Calculated properties

Q: What does band alignment (HSE06, as a correction to r2SCAN) give for rhombohedral Mg2AlTaO6(11-20) (space group R3, No. 146) (against: InP)?
A: The HSE06 CBO vs. InP is 1.92 eV, the hole barrier height Φh from InP (HSE06) is 2.96 eV and the barrier height min(Φe, Φh) from InP at the HSE06 level is 1.92 eV.

Task: estimate the band alignment (HSE06, as a correction to r2SCAN) result for double perovskite strontium aluminum tantalate(100) (space group Fm-3m, No. 225) (against: InP).
Answer: HSE06 CBO vs. InP 3.54 eV, hole barrier height Φh from InP (HSE06) 0.34 eV and barrier height min(Φe, Φh) from InP at the HSE06 level 0.34 eV

Task: estimate the band alignment (HSE06, as a correction to r2SCAN+rVV10) result for tetragonal tin dichloride difluoride(001) (space group I4/mmm, No. 139) (against: InP).
Answer: HSE06 CBO vs. InP -1.00 eV, hole barrier height Φh from InP (HSE06) 3.55 eV and barrier height min(Φe, Φh) from InP at the HSE06 level -1.00 eV